Simulation summary

CH₃OH adsorbed on Ir(211) precovered with 1.6 hfac per nm², 1.82 nm² cell, hfac: hexafluoroacetylacetonate / optB88-vdW//rev-vdW-DF2 (remark: the same calculation in rev-vdW-DF2 missed its lab check on clean surfaces) / adsorption energy (negative if bound): -1.54 eV
ligand-dissociation step Rh(cyclo[CCHCHCHCH])(C₂H₄)₂* ⟶ Rh(C₂H₄)₂* + cyclo[CCHCHCHCH]* at the Rh(111) surface / harmonic transition-state theory on r2SCAN+rVV10//rev-vdW-DF2 (remark: the same calculation in rev-vdW-DF2 missed its lab check on barriers; an adsorbate's ring lies on the surface, and has nearly left its metal; the saddle has no imaginary mode on a rigid slab; the slab's lower magnetic state isn't used) / log10 of the forward rate constant in s⁻¹ (200 °C): 6.2 / log10 of the forward rate constant in s⁻¹ (300 °C): 7.4 / log10 of the forward rate constant in s⁻¹ (400 °C): 8.2
amorphous In-Ga-Zn oxide (In:Ga:Zn = 1:3:6), O atom (neighbours Zn at 1.90 Å (which has 4 O), Zn at 1.97 Å (4 O), Zn at 2.00 Å (4 O), Zn at 2.09 Å (5 O); 3.06 Å from the defect) at an O vacancy with one H 4.0 Å away (charge -1; as H on metal; the missing O was bonded to 2 Ga and 2 Zn; the metals nearest to the vacant site are Ga at 1.3 Å, Zn at 1.8 Å, Zn at 2.0 Å, Zn at 3.1 Å and Ga at 3.6 Å) / r2SCAN ΔSCF (remark: not checked against measurements; a learned potential made the glass; metals trap two of the electrons, and in HSE06 such forms are almost never as stable as charge +1; includes a lasting rearrangement of the glass; without the cell's charged background, about 0.2 eV higher per unit of positive charge) / core-level O 1s binding-energy shift (relative to its element's mean in the defect-free film): -0.18 eV
α-AlF₃(011̄2) at the hexacoordinated surface site, reaction Al* + 3 F* + CF3COOH(g) → Al vacancy + AlF2(CF3COO)(g) + HF(g) at a top Al atom (originally bonded to 6 F), periodic surface cell, 1.92 nm² in area / r2SCAN+rVV10 (remark: this method missed its lab check on which materials etch) / overall reaction energy per atom removed: 5.52 eV
(110) MgF₂, reaction Mg* + 2 F* + 2 Hacnac(g) → Mg vacancy + Mg(acnac)2(g) + 2 HF(g) (acnac = 4-iminopent-2-en-2-olate) at a top Mg atom (originally bonded to 5 F), periodic surface cell, 1.58 nm² in area / r2SCAN+rVV10 (remark: this method missed its lab check on which materials etch) / overall reaction energy per atom removed: 5.24 eV
amorphous In-Ga-O with In:Ga = 3:1, O atom (neighbours Ga at 1.91 Å (which has 4 O), In at 2.25 Å (5 O), In at 2.26 Å (5 O), In at 2.53 Å (6 O); 3.18 Å from the defect) at an O vacancy (charge +2; the missing O was bonded to 2 In and 2 Ga; nearest metals Ga at 2.3 Å, In at 2.3 Å, Ga at 2.4 Å, In at 2.6 Å and Ga at 3.4 Å), 1 eV broadening, energies calibrated against the measured ZnO peak / r2SCAN with half a core hole (remark: not checked against measurements; a learned potential made the glass; includes a lasting rearrangement of the glass) / peak cross-section of the O K-edge absorption (1st of 2 peaks): 1.37 Mb / peak cross-section of the O K-edge absorption (2nd of 2 peaks): 0.92 Mb
alpha-gallium oxide, Sb_Ga center, charge state +2 / r2SCAN + T-matrix (remark: not checked against measurements; the defect's scattering is probably a little low; a charged defect's resonance can depend on the cell's size) / lowest resonant phonon-scattering frequency (sharp or broad, from the scattering phase shifts): 4.1 THz
Ru (ruthenium) (space group P6₃/mmc), interstitial-substitutional C-P pair (P on the Ru site), supercell of 96 sites, d_pair = 1.74 Å, no host neighbors in common, CN(C–Ru) = 4 / RPBE on rescaled r2SCAN geometries (remark: not checked against measurements; the interaction reaches far, so further shells and periodic images may matter) / binding energy (positive if they attract): 0.321 eV
RhSi (space group Pnma), Br trapped at a vacancy of Rh, Br next to 6 Si and 1 Rh / r²SCAN (remark: rough, from a coarse k-mesh) / relaxation volume: 13.7 Å³
a-SiOCN (11 at.% H, Si₄₀O₄₀N₁₈C₁₀H₁₄ supercell), reaction Si-O + HBr → Si-Br + H-O of one molecule with one Si-O bond, attack on Si bonded to 2 O and 2 C, cleaving one typical 1.64 Å bond to O that bridges 2 Si at 120° / r2SCAN+rVV10 (remark: not checked against measurements; the glass is a bond-switching model) / energy of the molecule beside the bond before it reacts (relative to the free gas and the empty glass): 0.89 eV
a-InGaZnO (In:Ga:Zn = 3:1:1), O atom (bonded to 3 In and 1 Zn; 2.40 Å from the defect) at an O vacancy (charge +2; the missing O was bonded to 4 In; nearest metals In at 2.2 Å, In at 2.6 Å, In at 2.7 Å, In at 3.1 Å and In at 3.6 Å) / r²SCAN (remark: not checked against measurements; a learned potential made the glass; without the cell's charged background, about 0.2 eV higher per unit of positive charge; with the core hole its sign may differ) / initial-state O 1s binding-energy shift (relative to its element's mean in the defect-free film): 0.33 eV / initial-state O 1s binding-energy shift (relative to the same atom without the defect): 0.40 eV
Ru(EtCp)2 adsorbed on fluorinated bixbyite Y2O3(111), with 3.1 bridging F per nm², adsorbed as the whole molecule, 0.52 per square nanometre / r2SCAN+rVV10 / shortest bond from adsorbate C to surface Y: 3.04 Å / largest change in Ru-C bond length on adsorption: -0.042 Å / largest change in C-C bond length on adsorption: 0.012 Å